Computed values

When the C(B)-C(N) associate in h-BN (at the measured lattice, charge +1, spin 1/2, about C2v symmetry, nucleus: B with 3 N at 1.43 to 1.51 Å, 2.85 Å from the atom with the most spin, mean of 2 alike) is calculated with DD-PBE0 on HSE06 geometries, the ¹¹B isotropic HFCC is -3.01 MHz, the axial part b of the boron-11 hyperfine tensor (where A∥ = a + 2b) is -0.36 MHz, the CQ(¹¹B) is 3.61 MHz and the ∫(ρ↑ − ρ↓) dV over the atom's Voronoi cell is 0.005 electrons.